First-principles data

## amorphous Ga-Zn oxide (Ga:Zn = 5:1), O atom (bonded to 3 Ga; 2.61 Å from the defect) at interstitial H (charge -1; as H on metal; nearest metals Ga at 1.5 Å, Zn at 2.1 Å, Ga at 2.5 Å, Ga at 2.8 Å and Ga at 2.9 Å)
r2SCAN results
remark: such values missed their lab check; a learned potential made the glass; usually not the lowest form at this charge
¹⁷O C_Q: 5.15 MHz
ηQ: 0.19